Simulation summary

formula; symmetry; system; method; remark; result
TiW3; Fm-3m; dilute Al solute; r²SCAN; "it replaces W; with a chemical potential of -0.11 eV for the replaced atom"; heat of solution from its element -0.58 eV
Pd; Fm-3m; dilute Al solute; r²SCAN; it replaces Pd; "heat of solution from its element -2.68 eV; heat of solution at saturation 0.09 eV; change of volume -2.3 Å³ per solute atom"
rock-salt ScS; Fm-3m; dilute Al solute; r²SCAN; "it replaces S; with a chemical potential of -4.1 eV for the replaced atom"; heat of solution from its element 0.09 eV
L10 MnIr; P4/mmm, no. 123; Si at infinite dilution; r²SCAN; "it replaces Mn; with a chemical potential of -0.91 eV for the replaced atom"; heat of solution from its element -1.07 eV
Mg2CoRh5B2; P4/mbm, no. 127; Al at infinite dilution; r²SCAN; "it replaces Co; with a chemical potential of -0.5 eV for the replaced atom"; heat of solution from its element -3.02 eV
V6C5; P3112; dilute Cu solute; r²SCAN; "it replaces V; with a chemical potential of -1.21 eV for the replaced atom"; heat of solution from its element 2.46 eV
YAg2Si2; I4/mmm, no. 139; Sr at infinite dilution; r²SCAN; "it replaces Y; with a chemical potential of -2.1 eV for the replaced atom"; heat of solution from its element -1.46 eV
ZrCu2Zn; Fm-3m, no. 225; Ni at infinite dilution; r²SCAN; "it replaces Cu; with a chemical potential of -0.11 eV for the replaced atom"; heat of solution from its element -0.27 eV
ε-Cu3Sn; Pmmn, no. 59; Ta at infinite dilution; r²SCAN; "it replaces Sn; with a chemical potential of 0.0 eV for the replaced atom"; heat of solution from its element 1.07 eV
Mn3Al9Si; P63/mmc; dilute Ru solute; r²SCAN; "it replaces Mn; with a chemical potential of -1.02 eV for the replaced atom"; heat of solution from its element -2.06 eV
ZrFe4P2; P42/mnm; dilute Al solute; r²SCAN; "it replaces Fe; with a chemical potential of -0.03 eV for the replaced atom"; heat of solution from its element 0.14 eV
D03 Ta3W; -; Mn at infinite dilution; r²SCAN; "it replaces Ta; with a chemical potential of -0.01 eV for the replaced atom"; heat of solution from its element 0.18 eV
ordered TiGe1.5Si0.5; Pmma, no. 51; Ga at infinite dilution; r²SCAN; "it replaces Si; with a chemical potential of -0.27 eV for the replaced atom"; heat of solution from its element -0.52 eV
CsCl-type NiAl; -; As at infinite dilution; r²SCAN; "it replaces Al; with a chemical potential of -1.14 eV for the replaced atom"; heat of solution from its element 0.62 eV
AlB2; P6/mmm, no. 191; Si at infinite dilution; r²SCAN; "it replaces Al; with a chemical potential of 0.0 eV for the replaced atom"; heat of solution from its element 2.22 eV
YPd2Ge2; I4/mmm; dilute Ga solute; r²SCAN; "it replaces Ge; with a chemical potential of -0.35 eV for the replaced atom"; heat of solution from its element -0.35 eV
WC-type TaN; -; Si at infinite dilution; r²SCAN; "it replaces Ta; with a chemical potential of -1.59 eV for the replaced atom"; heat of solution from its element 2.87 eV
BaRu2Ge2; Fddd; dilute Au solute; r²SCAN; "it replaces Ru; with a chemical potential of -0.4 eV for the replaced atom"; heat of solution from its element 0.00 eV
β-WB; Cmcm; dilute Cu solute; r²SCAN; "it replaces W; with a chemical potential of -0.35 eV for the replaced atom"; heat of solution from its element 0.97 eV
Co2B; I4/mcm, no. 140; dilute nitrogen substitutional on boron; r²SCAN; with a chemical potential of -0.57 eV for the replaced atom; heat of solution from its element 2.20 eV
ScNiSn; P-62m, no. 189; V at infinite dilution; r²SCAN; "it replaces Sc; with a chemical potential of -1.41 eV for the replaced atom"; heat of solution from its element 0.49 eV
Pd16S7; I-43m; dilute Cu solute; r²SCAN; "it replaces Pd; with a chemical potential of -0.08 eV for the replaced atom"; heat of solution from its element -0.11 eV
Ti4Ni2O; Fd-3m; dilute Sr solute; r²SCAN; "it replaces Ti; with a chemical potential of -0.5 eV for the replaced atom"; heat of solution from its element 2.96 eV
FeNi3; I4/mmm, no. 139; Mg at infinite dilution; r²SCAN; "it replaces Fe; with a chemical potential of -0.24 eV for the replaced atom"; heat of solution from its element 0.25 eV